Simulation summary

a-InGaZnO4 (low density, 4.75 g/cc), O atom (of a hydroxyl; neighbours Zn at 2.05 Å (which has 5 O), In at 2.21 Å (5 O), In at 2.37 Å (6 O); H at 0.981 Å; 0.98 Å from the defect) at interstitial H (charge +1; as a hydroxyl; nearest metals In at 2.6 Å, In at 2.6 Å, Zn at 2.8 Å, In at 2.8 Å and Zn at 3.0 Å), spectrum broadened by 1 eV, photon energies calibrated using the experimental ZnO peak
functional: LAK with a full core hole on r²SCAN geometries
remark: not checked against measurements; a learned potential made the glass
O K-edge absorption intensity at the top of peak 1 of 2 (as a cross section): 1.16 Mb
σ_abs at O K-edge peak 2 of 2: 0.38 Mb